Calculated properties

Within DD-r²SCAN, a substitutional Pd atom in Ge (net spin 1 μB at charge +1 and 0 μB at charge 0) (remark: the spin is unsure; such barriers missed their lab check, and real ones can be far lower) is found to have a height of the crossing point above the initial-state minimum in the configuration coordinate diagram, hole capture at q = 0 of 0.00 eV and a Marcus activation energy for hole capture by the defect in charge state 0 of 0.00 eV.

Within HSE, a vacancy of Ti in anatase TiO2 (I41/amd) (net spin 1 μB at charge -1 and 0 μB at charge -2, in a metastable form at charge -2) (remark: one charge is never the lowest (negative U); the host also self-traps holes; from an extrapolated curve; such barriers missed their lab check, and real ones can be far lower) is found to have a height of the crossing point above the initial-state minimum in the configuration coordinate diagram, hole capture at q = -2 of 0.12 eV.

C on O's site next to a vacancy of O in monoclinic HfO2 (P21/c) (on the O site with 4 Hf neighbours at a mean 2.20 Å and the O site with 3 Hf neighbours at a mean 2.08 Å, net spin 1 μB at charge +3 and 0 μB at charge +2, in a metastable form at charge +3) was studied in DD-r²SCAN (remark: it has rearranged away from the named sites; one charge is never the lowest (negative U); the host also self-traps holes; such barriers missed their lab check, and real ones can be far lower), where its height of the crossing point above the initial-state minimum in the configuration coordinate diagram, hole capture at q = +2 equals 0.57 eV and its Marcus activation energy for hole capture by the defect in charge state +2 equals 0.51 eV.

The complex formed by a Ca-for-Al substitution and an Al vacancy in AlN (net spin 1 μB at charge -1 and 2 μB at charge -2, in a metastable form at charge -2) was studied in r²SCAN (remark: the spin is unsure; a lower electronic state was found; the pair isn't bound at some charges; from an extrapolated curve; such barriers missed their lab check, and real ones can be far lower), where its classical barrier for electron capture at charge state -1 (configuration-coordinate diagram) equals 0.01 eV and its height of the crossing point above the initial-state minimum in the configuration coordinate diagram, hole capture at q = -2 equals 1.56 eV.

Within DD-r²SCAN, Ge on Al's site next to a vacancy of O in α-Al2O3 (R-3c) (net spin 1 μB at charge -2 and 0 μB at charge -3) (remark: the same atoms are lower as another defect; a lower electronic state was found; such barriers missed their lab check, and real ones can be far lower) is found to have a classical barrier for electron capture at charge state -2 (configuration-coordinate diagram) of 0.04 eV and a Marcus electron-capture barrier, q = -2 of 0.05 eV.

Ga on In's site next to a vacancy of In in bixbyite In2O3 (Ia-3) (on the In site with 6 O neighbours at a mean 2.19 Å and the In site with 6 O neighbours at a mean 2.19 Å, net spin 1 μB at charge 0 and 0 μB at charge -1) was studied in DD-r²SCAN (remark: such barriers missed their lab check, and real ones can be far lower), where its classical barrier for electron capture at charge state 0 (configuration-coordinate diagram) equals 0.08 eV and its Marcus electron-capture barrier, q = 0 equals 0.07 eV.

A Pd-for-Ga substitution in β-Ga2O3 (#12) (on the Ga site with 6 O neighbours at a mean 2.00 Å, net spin 1 μB at charge 0 and 2 μB at charge -1) was studied in HISS (remark: such barriers missed their lab check, and real ones can be far lower), where its classical barrier for electron capture at charge state 0 (configuration-coordinate diagram) equals 0.03 eV and its Marcus electron-capture barrier, q = 0 equals 0.04 eV.

The complex formed by a B-for-C substitution and a Mg-for-Si substitution in 4H-SiC (#186) (on the quasi-cubic site of C and the quasi-cubic site of Si, net spin 1 μB at charge -2 and 0 μB at charge -3) was studied in r²SCAN (remark: the pair isn't bound at some charges; one charge would lose its carrier to a band; such barriers missed their lab check, and real ones can be far lower), where its classical barrier for electron capture at charge state -2 (configuration-coordinate diagram) equals 0.12 eV and its Marcus electron-capture barrier, q = -2 equals 0.12 eV.